Computed values

Formula; Case; Method; Remark; Result
(100) silicon with a 2×1 dimer reconstruction and every dimer atom singly H-terminated; etch step (*Si)2(*SiH)Si(OH) + HF(g) → (*Si)(*SiH)SiF(OH) + *SiH (HF breaking the Si-Si back bond), 1.18 nm² cell; RPBE//r2SCAN+rVV10; not checked against measurements; "adsorption energy before reaction (negative if bound) -0.19 eV; reaction energy (from the separated reactants to the product) -0.28 eV"
α-quartz SiO2(0001) with 9.7 geminal silanols per nm²; "etch step (*O)SiF3 + HBr(g) → *OH + SiBrF3(g) (HBr breaking the last Si-O back bond; once the site has reacted with 1 HF), 1.44 nm² cell"; RPBE//r2SCAN+rVV10; not checked against measurements; "adsorption energy before reaction (negative if bound) 0.09 eV; reaction energy (from the separated reactants to the separated products) -0.55 eV; reaction energy (from the separated reactants to the adsorbed products, before desorption) -0.23 eV; desorption energy of the gaseous product -0.32 eV"